Computed values

Q: What does DFT-r2SCAN give for rhombohedral Al4CoIr2 (R-3m)?
A: The DOS within ~0.4 eV of EF is 0.501 states/eV per atom.